- tetragonal Pb<sub>4</sub>GeTe<sub>5</sub> (space group I4), (110) slab, t<sub>film</sub> = 21.3 Å: HSEsol calculated direct gap E<sub>g</sub>,dir 1.370 eV
- MgCdZnS3 (space group Imm2), (010) surface, 7.9 Å film: MS2 calculated direct gap E<sub>g</sub>,dir 2.592 eV
- tetragonal SrAgBi (space group P4/nmm), (001) slab, t<sub>film</sub> = 7.5 Å: HSE06 calculated direct gap E<sub>g</sub>,dir 0.150 eV
- rhombohedral Mg<sub>2</sub>Pb<sub>3</sub>S<sub>4</sub>Se (space group R-3m): HSE06 calculated direct gap E<sub>g</sub>,dir 1.539 eV
- trigonal YScCu<sub>2</sub>O<sub>4</sub> (space group P-3m1), (11-20) slab, t<sub>film</sub> = 8.4 Å: HSE06 calculated direct gap E<sub>g</sub>,dir 3.374 eV
- MgBe2P2 (space group P-3m1), (11-20) surface, 7.3 Å film: r2SCAN calculated direct gap E<sub>g</sub>,dir 1.863 eV
- hexagonal ordered AgBr<sub>0.5</sub>I<sub>0.5</sub> (space group P6<sub>3</sub>mc), two-dimensional structure, 3-layer slab: LDA calculated direct gap E<sub>g</sub>,dir 0.780 eV
- hexagonal titanium disulphide (TiS<sub>2</sub>) (space group P6<sub>3</sub>mc), two-dimensional structure, 1 layer thick: HSE06+D3 calculated direct gap E<sub>g</sub>,dir 1.175 eV
- monoclinic YScO<sub>4</sub> (space group Cm), (010) slab, t<sub>film</sub> = 5.3 Å: HISS calculated direct gap E<sub>g</sub>,dir 4.325 eV
- BaCu2HfSe4 (space group I222), (001) surface, 12.7 Å film: r2SCAN calculated direct gap E<sub>g</sub>,dir 1.938 eV
- orthorhombic Pb<sub>3</sub>CdS<sub>4</sub> (space group Imm2): PBEsol calculated direct gap E<sub>g</sub>,dir 1.138 eV
- InGa3N2As2 (space group P3m1), (11-20) surface, 3.6 Å film: HSE06 calculated direct gap E<sub>g</sub>,dir 2.683 eV
- Ruddlesden-Popper distrontium titanate, (001) slab, t<sub>film</sub> = 6.3 Å: TPSS calculated direct gap E<sub>g</sub>,dir 2.173 eV
- trirutile-type MgBi<sub>2</sub>O<sub>6</sub>: HSE06 calculated direct gap E<sub>g</sub>,dir 1.213 eV [measured: optical gap = 1.61 eV (diffuse reflectance)]
- hexagonal RbZnP (space group P-6m2), (11-20) slab, t<sub>film</sub> = 8.1 Å: HSE06 calculated direct gap E<sub>g</sub>,dir 1.890 eV
- tetragonal Cs<sub>5</sub>HF<sub>4</sub> (space group I4/m), (110) slab, t<sub>film</sub> = 13.4 Å: PBEsol calculated direct gap E<sub>g</sub>,dir 3.070 eV